DFT results

| Crystal | Symmetry | Theory | Result |
|---|---|---|---|
| In2GaAlPAs3 | Fmm2 | DFT (r2SCAN) | hole effective mass m_h* harmonically averaged over directions 0.159 m₀; mixing enthalpy with respect to Pmm2 In3AlPAs3 and Pmm2 Ga3AlPAs3 8.043 meV atom⁻¹ |
| monoclinic HgZnSr2O4 | P2/m, no. 10 | DFT (PBEsol) | volume per atom 19.4 A^3/atom |